Computed values

| Compound | Space group | System | measured | Method | Remark | Result |
|---|---|---|---|---|---|---|
| CoSnCl6 | R-3 | - | - | PBEsol+SOC | - | magnetic moment 0.37 μB per atom |
| MnN2Se2 | C2/m | magnetic configuration: parallel | - | HSE06 hybrid DFT | - | magnetic moment 0.63 μB per atom |
| GaSCl | P2_1/m | - | - | r2SCAN+D3(BJ) | - | energy relative to the R3m structure 27.73 meV/atom |
| BaSrIrZn6 | P3m1 | - | - | r2SCAN meta-GGA | - | volume 20.9 Å³ per atom |
| Sr2PdH4 | I4/mmm | keeping the Ca2PdH4 lattice | - | GW (G₀W₀@r2SCAN) | - | theoretical smallest direct gap 1.694 eV |
| Co4Ni3Cu | P2/m | - | - | EAM (force field) | - | volume 11.1 Å³ per atom |
| HfZr2Ag | P4/mmm | (110)-plane biaxial strain: +2% | - | r2SCAN meta-GGA | - | theoretical band gap 0.00 eV |
| Bi2AsTe | R-3m | - | - | r2SCAN+SOC | doubtful: it includes the strain energy of another functional's geometry | formation energy 0.00 eV per atom |
| HfPt2Se6 | C2/m | - | - | rev-vdW-DF2 | - | theoretical band gap 0.32 eV |
| Sn2H2Cl4 | P2_1/c | - | - | HSE06+D3(BJ) | - | theoretical band gap 4.47 eV |
| MgSn5O6 | P4mm | (001)-plane biaxial strain: +1% | - | r2SCAN+D3(BJ) | - | volume 17.5 Å³ per atom |
| FePt4Zn | P4/mmm | - | - | DFT (PBEsol) | without LO-TO splitting | highest zone-center phonon 259 cm⁻¹ |
| Ag2Li2TiS4 | I-42m | +2% uniaxial deformation along [001] | - | DFT-LDA | - | theoretical band gap 1.84 eV |
| Nb3VO10 | P1 | +1.6% biaxial (001) strain at constant perpendicular cell length | - | HSE06 hybrid DFT | - | theoretical band gap 3.40 eV |
| Ti3HfO | Pm-3m | - | - | PBEsol+DMFT | - | theoretical band gap 0.00 eV |
| wurtzite HgTe | P63mc | - | HgTe (F-43m): band gap = 0.0 eV (300 K) | HSE06 hybrid DFT | - | theoretical band gap 0.00 eV |
| ordered MgZr0.5Ti0.5O3 | R3 | (11-20)-plane biaxial strain: +3% | - | HSE06 hybrid DFT | - | theoretical smallest direct gap 5.317 eV; median energy of the optical transitions 9.036 eV |
| TiTa2VS8 | P2/m | - | - | r2SCAN+D3(BJ)-ATM | - | magnetic moment 0.16 μB per atom |
| Ir8Ni3 | C2/m | - | - | PET-OMat-S (machine-learned potential) | - | volume 13.6 Å³ per atom |
| BeS | P-3m1 | - | - | DFT-LDA | - | theoretical smallest direct gap 4.599 eV |
| fcc NpH2 | - | (001)-plane biaxial strain: +1.6% | - | HSE06 hybrid DFT | not the ground state | magnetic moment 1.18 μB per atom |
| ordered Sc2Si1.5Ge0.5O7 | R-3m | - | - | r2SCAN meta-GGA | - | volume 9.4 Å³ per atom |
| Cr2NbTe6 | P-31m | - | - | DFT-LDA | not the ground state | volume 23.8 Å³ per atom |
| PtNi2Ge4 | R-3m | - | - | r2SCAN meta-GGA | - | lattice constant a 3.817 Å; lattice constant c 25.40 Å; density 9.372 g/cm³; mean distance to the nearest neighbour 2.444 Å |
| double perovskite MgLa2GeO6 | - | (0001)-plane biaxial strain: -2% | - | DD-PBE0 | - | theoretical smallest direct gap 6.579 eV |
| SnSe | I4/m | external pressure of 2 GPa | SnSe (orthorhombic, Pnma) at ambient pressure: smallest direct gap = 1.2 eV (300 K) | MS2 | - | theoretical smallest direct gap 1.023 eV |
| ordered Mg0.25Cd0.75S0.625Se0.375 | P3m1 | - | - | DFT (PBEsol) | - | electron effective mass 0.12 electron masses |
| Cd3InTa2Pd18 | I4mm | - | - | DFT (PBEsol) | - | density of states within about 0.4 eV of the Fermi level 0.661 states/eV per atom |
| Cu7Sn | Fm-3m | - | - | SevenNet-0 (machine-learned potential) | without LO-TO splitting | highest zone-center phonon 223 cm⁻¹ |
| NaGdSe2 | R-3m | - | - | r2SCAN meta-GGA | - | volume 26.0 Å³ per atom |
| Li5NCl2 | Immm | - | - | r2SCAN meta-GGA | - | theoretical band gap 2.88 eV |
| ordered Hf0.75Ti0.25Se2 | R-3m | keeping the Hf3ZrSe8 lattice | - | r2SCAN+D3(BJ) | - | onset of strong absorption (10 per μm) 1.524 eV; reflectance at 589 nm 45.18 %; refractive index at 589 nm 3.511; extinction coefficient at 589 nm 2.295; refractive index at 193 nm 1.933; extinction coefficient at 193 nm 1.597 |